DFT results

formula; symmetry; functional; result
tetragonal Sr₂MgRh₃Zn₄; No. 115; r2SCAN meta-GGA; "unscreened plasma energy of the conduction electrons 3.21 eV; minimum unscreened plasma energy over polarizations 2.88 eV; lowest plasmon frequency 12.59 eV; negative of the ratio of the real to the imaginary part of the permittivity at 633 nm 0.34; solar absorptance of an opaque sample 37 %; visible light transmittance of a 10 nm film 29 %"
MgZn3S4; I-42m; r2SCAN meta-GGA; "elastic constant C11 97.6 GPa; elastic constant C12 61.0 GPa; elastic constant C13 61.2 GPa; elastic constant C33 97.5 GPa; elastic constant C44 43.1 GPa; elastic constant C66 43.1 GPa"
C10H12N2O5S; P21; r2SCAN+rVV10 shifted to the HSE06 gap; "lowest photon energy with direct absorption coefficient α_dir ≥ 1 μm⁻¹ 5.07 eV; calculated E_onset − Eg 0.14 eV; lowest photon energy with direct absorption coefficient α_dir ≥ 10 μm⁻¹ 5.12 eV; direct optical absorption coefficient α at λ = 589 nm 0.00 per μm; photovoltaic efficiency limit of a 0.5 μm film from direct optical transitions 0.0 %"
cubic CsSrCl₃; No. 221; r2SCAN+rVV10; energy separation between the two highest valence bands 0.00 eV